Simulation summary

hexagonal MoTe4W in P-6m2
functional: r²SCAN+D3(BJ)-ATM
remark: doubtful
orientationally averaged electronic relative permittivity εr,∞: 14.84
static refractive index n(0) averaged over directions: 3.852

c-boron arsenide
functional: r²SCAN
orientationally averaged electronic relative permittivity εr,∞: 9.318
static refractive index n(0) averaged over directions: 3.053
ne − no: 0.000
experimental value: refractive index 3.04 (zincblende, at 908 nm)

zinc-blende ZnO, ε_biax = -4.5% in the (110) plane
functional: GGA-PBEsol
remark: doubtful
orientationally averaged electronic relative permittivity εr,∞: 6.209
static refractive index n(0) averaged over directions: 2.492
experimental value: unstrained ZnO (wurtzite, P63mc): electronic permittivity 3.75, refractive index 2.029 (300 K, one of two principal indices)

B1 thallium(I) chloride
functional: r²SCAN
orientationally averaged electronic relative permittivity εr,∞: 4.046
static refractive index n(0) averaged over directions: 2.011
ne − no: 0.000
experimental value: TlCl (CsCl type, Pm-3m): electronic permittivity 5.1 (infrared reflectivity oscillator fit); TlCl (cubic, Pm-3m): refractive index 2.247 (at 589 nm)

trigonal GaN4Y3 in P3m1
functional: GGA-PBE
remark: doubtful
orientationally averaged electronic relative permittivity εr,∞: 7.068

tetragonal CO2Ti2 in I-4m2, in the Ge2CO2 lattice
functional: PBE+D3(BJ)
remark: doubtful
orientationally averaged electronic relative permittivity εr,∞: 8.053
static refractive index n(0) averaged over directions: 2.838

α-lithium aluminum oxide, ε_biax = +1.2% in the (0001) plane
functional: r²SCAN
orientationally averaged electronic relative permittivity εr,∞: 2.933

GaAl3P2As2 in Pm, +2.4% uniaxial strain along [001], other dimensions held
functional: GGA-PBEsol
remark: doubtful
orientationally averaged electronic relative permittivity εr,∞: 9.802
static refractive index n(0) averaged over directions: 3.131

AlSb in F-43m, +3% uniaxial strain along [001]
functional: r²SCAN
orientationally averaged electronic relative permittivity εr,∞: 10.25
experimental value: unstrained AlSb (zincblende, F-43m): electronic permittivity 10.24 (from refractive index)

zinc-blende cadmium sulphide, (111) in-plane biaxial strain of +1.5%, no out-of-plane cell relaxation
functional: r²SCAN+D3(BJ)-ATM
orientationally averaged electronic relative permittivity εr,∞: 5.505
static refractive index n(0) averaged over directions: 2.346
experimental value: unstrained CdS (hawleyite, F-43m): refractive index 2.5 (at 589 nm); unstrained CdS (zincblende, F-43m): electronic permittivity 5.27

zinc-blende ZnSe, ε_biax = +2% in the (111) plane
functional: GGA-PBE
remark: doubtful
orientationally averaged electronic relative permittivity εr,∞: 7.530
static refractive index n(0) averaged over directions: 2.744
experimental value: unstrained ZnSe (cubic, F-43m): electronic permittivity 5.9, refractive index 2.6 (single crystal, at 633 nm)

cubic Br3PbTl in Pm-3m
functional: GGA-PBEsol
remark: doubtful
orientationally averaged electronic relative permittivity εr,∞: 4.827
static refractive index n(0) averaged over directions: 2.197

rock-salt cesium iodide
functional: DFT-LDA
orientationally averaged electronic relative permittivity εr,∞: 3.045
static refractive index n(0) averaged over directions: 1.745
ne − no: 0.000
experimental value: CsI (CsCl type, Pm-3m): electronic permittivity 3.03; CsI (Pm-3m): refractive index 1.84 (298 K, Na-activated)

zinc-blende ZnTe, (001) in-plane biaxial strain of +3%, no out-of-plane cell relaxation
functional: GGA-PBEsol
remark: doubtful
orientationally averaged electronic relative permittivity εr,∞: 9.416
experimental value: unstrained ZnTe (sphalerite, F-43m): electronic permittivity 7.28

tetragonal perovskite BTO
functional: PBE+U
orientationally averaged electronic relative permittivity εr,∞: 5.639
static refractive index n(0) averaged over directions: 2.375
ne − no: -0.091
experimental value: electronic permittivity 5.76 (square of refractive index), refractive index 2.4 (average index), size of the birefringence 0.064 (single crystal, at 600 nm)

hexagonal lithium nitride in P6/mmm
functional: GGA-PBE
orientationally averaged electronic relative permittivity εr,∞: 5.865
static refractive index n(0) averaged over directions: 2.422
experimental value: refractive index 2.12 (at 589 nm, only one index listed)